Calculated properties

Mo(110) (clean surface), surface Mo atom (bonded to 10 Mo, and to Cl of the adsorbate; 0.1 Å above the adsorbate-free surface's top heavy atom; one of 7 alike) beside the adsorbed product of the step MoCl4* → MoCl3* + Cl* (earlier: MoCl5 dissociates at its bond to Cl), adsorbed at an areal density of 0.89/nm² | r2SCAN ΔSCF on r2SCAN+rVV10 geometries (remark: its lab check passed, but had no case like this; the product may have lower forms) | Mo 3d5/2 core-electron binding energy (CEBE) from EF on a scale anchored to one measured line 227.75 eV | molybdenum 3d5/2 core-electron binding energy shift (ΔCEBE) from the same level in the substrate -0.15 eV | initial-state component of the Mo 3d5/2 binding energy shift with respect to the substrate line -0.02 eV | Mo 3d5/2 XPS shift due to final-state effects, measured from the substrate's own peak -0.13 eV